First-principles data

compound; space group; system; functional; remark; result
ZrRb2Cl4Br2; I4/m; (101)-oriented surface, 6.0 Å thin film; LDA; doubtful: it includes the strain energy of another functional's geometry; surface energy γ 0.15 J m-2
AlZnSbTe; R3m; -; HSE06; -; "unit-cell parameter a 4.353 Å; cell length c 21.33 Å; theoretical density 4.864 g cm⁻³; mean nearest-neighbor separation 2.645 Å; shortest interatomic distance 2.630 Å"
NaLa2RuO6; P21/c; Re substituting for Ru, 1 in 4; r2SCAN+rVV10; not the ground state; "net spin magnetization integrated over the cell 7 Bohr magnetons; maximum local spin moment 1.698 Bohr magnetons"
SnAl2Ag9; P4/mmm; -; LDA; -; electronic DOS in a window of about ±0.4 eV centered on the Fermi energy 0.293 states/eV per atom
HgMgTe2; Pmn21; Ag dopant on a Hg site (AgHg), substitution level 1/8; HSE06; -; "calculated max. energy gap near EF 1.305 eV; calculated energy separation between the highest filled and lowest empty states 0.000 eV"
Au2Pd5Sb; C2/m; neutral Sb-site vacancy (VSb), 32-atom cell, μi = μi(pure element); PBEsol; -; formation energy 3.21 eV
Hg3SSe2; Cc; Zn dopant on a Hg site (ZnHg) (site 3 of 3), substitution level 1/18; PET-OMat-S (machine-learned potential); -; substitutional energy -1.02 eV
half-Heusler PtLuSb; -; -; HSE06; -; calculated direct band gap 0.612 eV
VTiO3; R32; neutral vanadium-site vacancy (v_V), 40-atom cell, μi = μi(pure element); r2SCAN+D3(BJ); -; formation energy 2.63 eV
BiSrSe2F; P4/nmm; two-dimensional structure, 2 ML; HISS; -; conduction band minimum below the vacuum level 4.73 eV
SnHgAg2S3Te; Cm; (010)-oriented surface, 4.1 Å thin film; HISS; -; calculated band gap 2.16 eV
Ag4Au3Mg2; C2/m; (001)-oriented surface, 8.1 Å thin film; HSE06; doubtful: it includes the strain energy of another functional's geometry; surface energy γ 1.07 J m-2
SnGe3S2Se2; Cm; neutral Ge-on-Sn antisite defect (GeSn) (3-fold site), 32-atom cell, μi = μi(pure element); LDA; doubtful: it includes the strain energy of another functional's geometry; formation energy 0.56 eV
Sr5Si2As; I4/mcm; neutral Si vacancy, 32-atom cell; r2SCAN; -; max. displacement of host atoms 0.174 Å
Ga6Te4SeS; Cm; -; N12; -; conduction-band effective mass 0.30 mₑ
CrCu2Se4; -; Bi dopant on a Cu site (BiCu) in a sheet, substitution level 1/8; LDA; -; "net spin magnetization integrated over the cell 2 Bohr magnetons; maximum local spin moment 0.913 Bohr magnetons"
Ga3InZn4La2; P-4m2; neutral N in an interstitial position (N_i), periodic cell with 30 atoms; r2SCAN; -; electronic DOS in a window of about ±0.4 eV centered on the Fermi energy 0.293 states/eV per atom
CaSr2P4; Fdd2; -; TASK; -; conduction-band effective mass 0.86 mₑ
VZr2Hf3N6; P4mm; neutral Hf-site vacancy (v_Hf) (site 3 of 3), periodic cell with 48 atoms; PBEsol; "not the ground state; doubtful"; net spin magnetization integrated over the cell 3.615 Bohr magnetons
Bi2Si3O9; P63/m; Be dopant on a Bi site (BeBi), substitution level 1/4; SevenNet-0+D3(BJ) (machine-learned potential); -; substitutional energy 0.38 eV
Fe4MnGe3; Im-3m; -; PBEsol+DMFT; -; "largest paramagnetic-state d-shell local moment at long times 2.880 Bohr magnetons; maximum instantaneous local moment of a d shell 3.167 Bohr magnetons"
NbW2; Cmmm; (010) surface, 13.5 Å film; PBEsol; -; electronic DOS in a window of about ±0.2 eV centered on the Fermi energy 0.671 states/eV per atom
Al2CoTi; R-3m; (11-20)-oriented surface, 5.5 Å thin film; r2SCAN+rVV10; -; magnetization M 0.54 μB/atom
Ni4Sc3Y; R-3m; (10-10)-oriented surface, 5.1 Å thin film; r2SCAN+rVV10; -; electronic DOS in a window of about ±0.2 eV centered on the Fermi energy 0.799 states/eV per atom